Si0.5Ge0.5(100), with OH on each dimer's Si and H on its Ge, on alternate sides of the row, recoil ejection of GeH from the surface, kick along the outward normal to the group GeH as a whole, which has 3 Ge-Si bonds to the surface and whose Ge lies 2.14 Å below the highest atom, 1.22 nm² cell at 0 K, one trajectory after a recoil of 8.597 eV, the departing fragment being the kicked atoms with any ligands that hung on them, less any that have broken away by r2SCAN molecular dynamics -> force pulling the departing fragment back (at 11.8 fs) 3.33 eV/Å, force pulling the departing fragment back (at 23.8 fs) 4.34 eV/Å, force pulling the departing fragment back (at 37.3 fs) 3.97 eV/Å, force pulling the departing fragment back (at 56.15 fs) 2.32 eV/Å, force pulling the departing fragment back (at 81.43 fs) 1.54 eV/Å, force pulling the departing fragment back (at 112.32 fs) 0.70 eV/Å
reconstructed amorphous InGaZnO₄ with OH, then OH replaced by Cl at 3.4 per nm², recoil ejection of Zn from the surface, kick along the outward normal to the Zn atom, which has 3 Zn-O and 1 Zn-Cl bonds to the surface and lies 1.79 Å below the highest atom, 1.16 nm² cell at 0 K, one trajectory after a recoil of 14.59 eV, the departing fragment being the kicked atoms with any ligands that hung on them, less any that have broken away by r2SCAN molecular dynamics (remark: a learned potential made the glass) -> force pulling the departing fragment back (at 66.41 fs) 2.40 eV/Å, force pulling the departing fragment back (at 81.41 fs) 1.57 eV/Å, force pulling the departing fragment back (at 96.41 fs) 1.78 eV/Å, force pulling the departing fragment back (at 114.41 fs) 1.87 eV/Å, force pulling the departing fragment back (at 135.41 fs) 1.72 eV/Å, force pulling the departing fragment back (at 165.41 fs) -1.36 eV/Å
a-HfO₂ with each replaced O exchanged for 2 F, 2.5 per nm², starting from the bare surface, recoil ejection of HfF from the surface, kick along the outward normal to the group HfF as a whole, which has 2 Hf-O and 2 Hf-F bonds to the surface and whose Hf lies 1.83 Å below the highest atom, 1.19 nm² cell at 0 K, one trajectory after a recoil of 17.18 eV, the departing fragment being the kicked atoms with any ligands that hung on them, less any that have broken away by r2SCAN molecular dynamics (remark: a learned potential made the glass) -> force pulling the departing fragment back (at 144.86 fs) 3.05 eV/Å, force pulling the departing fragment back (at 177.14 fs) 2.12 eV/Å
α-cristobalite SiO2(101) with 4.9 single silanols per nm², then modified (added HF: 3.7 per nm²), recoil ejection of HF from the surface, kick along the outward normal to the group HF as a whole, which has no covalent bonds to the surface and whose F lies 0.45 Å below the highest atom, 1.63 nm² cell at 0 K, one trajectory after a recoil of 1.359 eV, the departing fragment being the kicked atoms with any ligands that hung on them, less any that have broken away by r2SCAN molecular dynamics (remark: may be off, as the trajectory didn't conserve energy well) -> force pulling the departing fragment back (at 14.8 fs) 0.11 eV/Å, force pulling the departing fragment back (at 28.3 fs) 0.16 eV/Å, force pulling the departing fragment back (at 43.3 fs) 0.42 eV/Å, force pulling the departing fragment back (at 59.8 fs) 0.46 eV/Å, force pulling the departing fragment back (at 79.3 fs) 0.51 eV/Å, force pulling the departing fragment back (at 101.8 fs) 0.41 eV/Å
rearranged form of amorphous Si3N4 with NH2 and NH, then modified (added HF: 6.9 per nm²), recoil ejection of SiF2 from the surface, kick along the outward normal to the group SiF2 as a whole, which has 2 Si-N bonds to the surface and whose Si lies 3.41 Å below the highest atom, 1.16 nm² cell at 0 K, one trajectory after a recoil of 14.59 eV, the departing fragment being the kicked atoms with any ligands that hung on them, less any that have broken away by r2SCAN molecular dynamics (remark: a learned potential made the glass) -> force pulling the departing fragment back (at 158.86 fs) 0.47 eV/Å, force pulling the departing fragment back (at 209.94 fs) -0.33 eV/Å
wz-ZnO(10-10) (bare, then O exchanged for 2 F, 0.7/nm²), recoil ejection of Zn from the surface, kick along the outward normal to the Zn atom, which has 2 Zn-O and 2 Zn-F bonds to the surface and lies 1.36 Å below the highest atom, 1.34 nm² cell at 0 K, one trajectory after a recoil of 9.324 eV, the departing fragment being the kicked atoms with any ligands that hung on them, less any that have broken away by r2SCAN molecular dynamics -> force pulling the departing fragment back (at 117.8 fs) 1.74 eV/Å, force pulling the departing fragment back (at 144.04 fs) 1.87 eV/Å
Si(111), with one H on each top Si atom, then modified (added HF: 5.2 per nm²), recoil ejection of SiF3 from the surface, kick along the outward normal to the group SiF3 as a whole, which has 1 Si-Si bond to the surface and whose Si lies 1.13 Å below the highest atom, 1.15 nm² cell at 0 K, one trajectory after a recoil of 6.271 eV, the departing fragment being the kicked atoms with any ligands that hung on them, less any that have broken away by r2SCAN molecular dynamics -> force pulling the departing fragment back (at 146.8 fs) 0.06 eV/Å, force pulling the departing fragment back (at 191.8 fs) 1.42 eV/Å
initially clean Al(110) with 1.1 Br atoms added per nm², recoil ejection of Br from the surface, kick along the outward normal to the Br atom, which has 1 Br-Al bond to the surface and is outermost, 0.90 nm² cell at 0 K, one trajectory after a recoil of 3.392 eV, the departing fragment being the kicked atoms with any ligands that hung on them, less any that have broken away by r2SCAN molecular dynamics -> force pulling the departing fragment back (at 21.43 fs) 1.80 eV/Å, force pulling the departing fragment back (at 40.32 fs) 1.80 eV/Å, force pulling the departing fragment back (at 67.59 fs) 1.87 eV/Å, force pulling the departing fragment back (at 121.31 fs) -3.09 eV/Å, force pulling the departing fragment back (at 156.3 fs) 1.55 eV/Å, force pulling the departing fragment back (at 210.84 fs) 1.88 eV/Å
initially clean Mo(110) with 21.5 H atoms added per nm², recoil ejection of MoH from the surface, kick along the outward normal to the group MoH as a whole with ligands that it shared with its neighbours, which has 10 Mo-Mo, 3 Mo-H and 1 H-Mo bonds to the surface and whose Mo lies 1.17 Å below the highest atom, 0.84 nm² cell at 0 K, one trajectory after a recoil of 10.29 eV, the departing fragment being the kicked atoms with any ligands that hung on them, less any that have broken away by r2SCAN molecular dynamics -> force pulling the departing fragment back (at 13.2 fs) 3.25 eV/Å, force pulling the departing fragment back (at 23.99 fs) 1.36 eV/Å, force pulling the departing fragment back (at 36.86 fs) 2.46 eV/Å, force pulling the departing fragment back (at 52.11 fs) 2.32 eV/Å, force pulling the departing fragment back (at 67.51 fs) 3.17 eV/Å, force pulling the departing fragment back (at 87.31 fs) 3.50 eV/Å